DFT results

| Formula | Space group | System | Theory | Remark | Result |
|---|---|---|---|---|---|
| gas-phase reaction Ge2H6 + HF → GeH2(GeH3)F + H2 | - | - | PBE0-D3(BJ) | not checked against measurements; the barrier from the reactants' complex may be much higher | enthalpy of activation at 298 K (one step, relative to separated reactants) 150.0 kJ/mol; activation entropy ΔS‡ at 298 K and 1 bar, elementary step, referenced to the isolated reactants -115 J/(mol K) |
| Ti segregant at the N-terminated Mo(110)/WC-type TaN(0001) coincidence interface | - | solute at its lowest-energy site, one per 1.05 nm², with TaN strained 1.4% and -0.7% to fit a 15:14 surface-cell match at 0.4° rotation | r2SCAN | an idealized interface, with no sites tried inside the TaN | solute-to-nearest-N distance for the Ti solute 2.10 Å; solute-to-nearest-Mo distance for the Ti solute 2.68 Å; solute-to-nearest-Ta distance for the Ti solute 2.77 Å; atoms-in-molecules (AIM) charge of the Ti solute atom 1.52 e; Ti solute Voronoi volume 13.8 Å3 |
| amorphous In-Ga-Zn oxide (In:Ga:Zn = 1:2:1) | - | H atom (neighbours Zn at 1.66 Å (which has 4 O), In at 1.81 Å (4 O); nearest O at 2.44 and 2.62 Å) at an O vacancy holding one H (charge -1; as H on metal; the missing O was bonded to 1 In, 1 Ga and 1 Zn; nearest metals In at 2.0 Å, Zn at 2.1 Å, Ga at 2.6 Å, Ga at 3.2 Å and Zn at 3.5 Å) | LAK on r²SCAN geometries | such values missed their lab check, which had only other elements; a learned potential made the glass; metals trap two of the electrons, and in HSE06 such forms are almost never as stable as charge +1; includes a lasting rearrangement of the glass | C_Q(²H) 0.090 MHz; quadrupole asymmetry parameter η 0.09 |
| amorphous In-Ga-Zn-O (In:Ga:Zn = 2:2:1) | - | Ga atom (bonded to 5 O; 2.91 Å from the defect) at interstitial H (charge -1; as a hydroxyl; nearest metals Ga at 2.4 Å, Zn at 2.6 Å, Zn at 2.6 Å, In at 2.8 Å and Ga at 2.9 Å) | r2SCAN | not checked against measurements; a learned potential made the glass; it may ionize in a larger cell; metals trap two of the electrons, and in HSE06 such forms are almost never as stable as charge +1; without the cell's charged background, about 0.2 eV higher per unit of positive charge; with the core hole its sign may differ | initial-state chemical shift of the Ga 1s binding energy from its mean in the defect-free film 0.20 eV; initial-state Ga 1s core-level binding energy shift relative to the same atom in the defect-free structure 0.18 eV |
| Y in place of Al at the 180° domain wall on (21-30) in wurtzite AlN | - | an IDB* with a kink every 2½ cells, whose step moves those kinks, charge 0, one defect per 123 Å² of wall | r²SCAN+rVV10 | not checked against measurements | E_bind (defect–wall, positive when attractive) 0.082 eV; absolute energy difference between the two domains 0.000 eV |
| amorphous SiO2 surface bearing 4.1 OH per square nanometer | - | etch step (*O)Si(OH)3 + H2O(g) + H2O(g) → *OH + H2O(g) + Si(OH)4(g) (H2O breaking the last Si-O back bond, with a second H2O as the proton's relay; once the site has reacted with 2 H2O), Si center with Si-O distances of 1.61, 1.61, 1.63 and 1.65 Å before reaction, 1.63 Å bond cleaved, 1.45 nm² simulation cell | RPBE//r²SCAN+rVV10 | r2SCAN+rVV10 missed its lab check on barriers; a higher saddle may lie on the way; one patch of a glass that a learned potential made; one site of one small amorphous model; the surface is metastable, as it has a lower form | intrinsic activation barrier (referenced to the adsorbed reactants) 1.92 eV; ΔE‡ measured from the separated reactants 1.53 eV; reverse activation barrier with respect to the adsorbed final state 1.82 eV; overall energy barrier (largest increase from any state to a subsequent one, including desorption) 1.92 eV |
| germanium | Fd-3m, no. 227 | Sn_Ge at the 90° Shockley partial, Burgers vector 1/6⟨112⟩, line along ⟨110⟩, glide plane (111), core structure: glide set, with the single-period reconstruction, one defect per 16.1 Å of line | HSE06 on r²SCAN geometries | the same calculation in r2SCAN missed its lab check in Si; an electronic state is unsure | binding energy to the dislocation in charge state 0 (positive = attractive) 0.35 eV |
| adsorption structure of MoF6 on unterminated cubic TaN(100), distorted | - | associative (non-dissociative) adsorption at 0.65 nm⁻² | r²SCAN+rVV10 | the thin slab distorts; the surface is metastable, as it has a lower form; at best metastable, as a reacted form is lower in r2SCAN+rVV10 | adsorbate charge state from Bader charge analysis (net charge, electron gain negative) -1.90 e; adsorption-induced work function change 1.43 eV |